amorphous multicomponent oxide with In, Ga and Zn cations in a mole ratio of 1:4:1, O atom (neighbours Ga at 1.84 Å (which has 4 O), Ga at 1.90 Å (5 O), Ga at 1.91 Å (3 O); 2.96 Å from the defect) at an O vacancy (charge 0; the missing O was bonded to 1 In and 2 Ga; nearest metals Ga at 1.3 Å, Ga at 1.7 Å, In at 2.5 Å, Ga at 3.1 Å and Ga at 3.4 Å), 1 eV broadening, energy scale calibrated to ZnO's measured peak | r2SCAN with a full core hole (remark: such values missed their lab check; a learned potential made the glass) | rising-edge energy at 0.25 Mb in the O K-edge absorption spectrum 532.95 eV | E_centroid (O K-edge XAS, 528–548 eV) 538.83 eV | O K-edge XAS peak position (1st of 2 peaks) 535.0 eV | O K-edge XAS peak position (peak 2 of 2) 538.7 eV
amorphous gallium-zinc oxide (2:1 Ga:Zn), O atom (neighbours Ga at 1.83 Å (which has 4 O), Ga at 1.89 Å (4 O), Ga at 1.91 Å (5 O)), defect-free, quenched sample 7, 1 eV broadening, energy scale calibrated to ZnO's measured peak | r2SCAN with a full core hole (remark: such values missed their lab check; a learned potential made the glass) | rising-edge energy at 0.25 Mb in the O K-edge absorption spectrum 533.17 eV | E_centroid (O K-edge XAS, 528–548 eV) 538.79 eV | O K-edge XAS peak position (1st of 2 peaks) 535.1 eV | O K-edge XAS peak position (peak 2 of 2) 540.4 eV